{"compound": "transition state of the gas-phase reaction Si(CH3)3(NHSi(CH3)3) + cyclo[OSiH2OSiH2OSiH2] → Si(CH3)3(NHSiH2OSiH2OSiH2OSi(CH3)3)", "system": "singlet path; second reactant: a molecular model of a siloxane ring of three Si; surface modeled: silica", "method": "ωB97X-D3(BJ)", "imaginary-mode wavenumber (magnitude) [cm⁻¹]": 81, "Hirshfeld group charge Q of the atoms originating from the first reactant [e]": 0.17}
{"compound": "first-order saddle point on the gas-phase ligand-exchange pathway from TiF₄ + SiH₂Cl₂ to TiClF₃ + SiH₂ClF", "system": "singlet reaction channel", "method": "ωB97X-D3(BJ)", "imaginary-mode wavenumber (magnitude) [cm⁻¹]": 169, "Hirshfeld group charge Q of the atoms originating from the first reactant [e]": -0.05}
{"compound": "transition state of the gas-phase reaction Al(CH3CH(CH3)O)(CH3)2 + SiH(OSiH3)3 → Al(Si(OSiH3)3)(CH3)2 + CH3CH(CH3)OH", "system": "singlet path, step 1 of 2; second reactant: a molecular model of a hydride; surface modeled: silica", "method": "ωB97X-D3(BJ)", "remark": "another of the model's groups binds in the highest saddle, which may lie too low", "imaginary-mode wavenumber (magnitude) [cm⁻¹]": 464, "additional inter-reactant Al–O bond distance [Å]": 1.88, "Mayer bond order (MBO) of the additional Al–O bond linking the reactants": 0.60, "Hirshfeld group charge Q of the atoms originating from the first reactant [e]": 0.09}
{"compound": "gas-phase silylation TS for MoOCl₄ + SiHCl₃ → MoO(SiCl₃)Cl₃ + HCl", "system": "singlet reaction channel", "method": "ωB97X-V", "imaginary-mode wavenumber (magnitude) [cm⁻¹]": 892, "additional inter-reactant Mo–H bond distance [Å]": 1.98, "Mayer bond order (MBO) of the additional Mo–H bond linking the reactants": 0.22, "Hirshfeld group charge Q of the atoms originating from the first reactant [e]": -0.05}
{"compound": "transition state of the gas-phase ligand exchange Pt(acac)2 + BH3 → PtH(acac) + BH2OC(CH3)(CHC(CH3)(O))", "system": "singlet path; acac: acetylacetonate", "method": "ωB97X-D3(BJ)", "imaginary-mode wavenumber (magnitude) [cm⁻¹]": 328, "Hirshfeld group charge Q of the atoms originating from the first reactant [e]": 0.35}
{"compound": "transition state of the gas-phase abstraction Ir(MeCp)(cod) + OH → Ir(cyclo[CH2CH2CHCHCH2CHCHCH])(MeCp) + H2O", "system": "doublet path; cod: 1,5-cyclooctadiene", "method": "ωB97X-D3(BJ)", "imaginary-mode wavenumber (magnitude) [cm⁻¹]": 645, "Hirshfeld group charge Q of the atoms originating from the first reactant [e]": 0.14, "excess of spin-up over spin-down electrons on the first reactant's atoms": 0.31}
{"compound": "transition structure for the gas-phase conversion of SiCl(CH₃)₃ and SiH(NH₂)₃ into SiH(CH₃)₃ and SiCl(NH₂)₃", "system": "singlet path; second reactant: a molecular model of a hydride on nitride; surface modeled: silicon nitride", "method": "ωB97X-D3(BJ)", "imaginary-mode wavenumber (magnitude) [cm⁻¹]": 132, "d(Si–Si) of the additional bond between the reactants [Å]": 3.02, "additional inter-reactant Si–Si bond order (Mayer)": 0.16, "Hirshfeld group charge Q of the atoms originating from the first reactant [e]": -0.13}
{"compound": "the transition state of the gas-phase abstraction MoO2Cl2 + H → MoO2Cl + HCl", "system": "doublet path", "method": "ωB97X-D3(BJ)", "imaginary-mode wavenumber (magnitude) [cm⁻¹]": 348, "additional inter-reactant Mo–H bond distance [Å]": 2.10, "Mayer bond order (MBO) of the additional Mo–H bond linking the reactants": 0.32, "Hirshfeld group charge Q of the atoms originating from the first reactant [e]": -0.08, "excess of spin-up over spin-down electrons on the first reactant's atoms": 0.42}